DFT results

Within PBEsol+DMFT, HfZrRu$_{2}$Co$_{8}$ (P-4m2) is found to have a largest persistent d-electron local moment in the paramagnet of 0.616 μ_B, a largest instantaneous d-shell moment m$_{inst}$ of 1.571 μ_B and a quasiparticle mass enhancement of 1.818.